DFT results

| Crystal | Space group | Method | Bulk modulus [GPa] | measured |
|---|---|---|---|---|
| Zr₄V₄Ni₃Ru | Amm2 | DFT-r2SCAN | 157 | - |
| Sc₂OsSn | P4/mmm | DFT-r2SCAN | 96 | - |
| Ru₅Rh₄ | I4/mmm | DFT-PBEsol | 322 | - |
| Ba₃SrTa₂O₉ | P3̄m1 | DFT-r2SCAN | 109 | - |
| Sr₄Se₃S | R3̄m | r2SCAN+rVV10 | 48 | - |
| lead bromide iodide | Pnma | r2SCAN+rVV10 | 19 | - |
| TlBiF₄ | P2₁/m | r2SCAN+rVV10 | 52 | - |
| CsHgHF₆ | Cm | DFT-r2SCAN | 18 | - |
| Cu13Ge2 | P-1 | DFT-r2SCAN | 150 | - |
| Sc₃Ti₄N₈ | C2/m | DFT-r2SCAN | 231 | - |
| Sr₂CuAl₇ | P4̄m2 | r2SCAN+rVV10 | 63 | - |
| Ti₃InB | Pm3̄m | DFT-r2SCAN | 131 | - |
| ZnBeO₂ | I4̄2d | DFT-r2SCAN | 183 | - |
| Ba₁₆NiGe₁₆Si₁₅ | R3 | DFT-r2SCAN | 52 | - |
| Ca₂GaSnN | P2₁/m | DFT-r2SCAN | 53 | - |
| orthorhombic GeS2 | Fdd2 | r2SCAN+rVV10 | 23 | GeS2 (amorphous): bulk modulus = 13.5 GPa |